Task: estimate the DFT-r2SCAN result for W2MoSi6(001) surface (space group C2/m) (d_slab = 17.9 Å).
Answer: density of states within about 0.2 eV of the Fermi level 0.286 states/eV per atom

Q: What does DFT-PBE give for HfTiS2Se2 (space group P2/m) (remark: doubtful)?
A: The density of states within about 0.2 eV of the Fermi level is 0.137 states/eV per atom.

Q: What does DFT-PBEsol give for the (010) surface of MgIn2 (space group C2/m) (10.8 Å film)?
A: The density of states within about 0.2 eV of the Fermi level is 0.427 states/eV per atom.

Task: estimate the DFT-PBE result for PtNiGe2(010) surface (space group Pmn21) (d_slab = 16.7 Å).
Answer: density of states within about 0.2 eV of the Fermi level 0.422 states/eV per atom

Q: What does DFT-PBE give for BaTaS3 (space group P63/mmc)?
A: The density of states within about 0.2 eV of the Fermi level is 0.287 states/eV per atom.

Task: estimate the DFT-PBE result for NbSiAs (space group P4/nmm).
Answer: density of states within about 0.2 eV of the Fermi level 0.209 states/eV per atom

Task: estimate the PW91 result for the (11-20) surface of Ti4SiPd (space group P-6m2) (4.5 Å film).
Answer: density of states within about 0.2 eV of the Fermi level 1.912 states/eV per atom

Q: What does DFT-PBE give for TiMo(100) surface (space group Cmmm) (d_slab = 10.9 Å)?
A: The density of states within about 0.2 eV of the Fermi level is 1.252 states/eV per atom.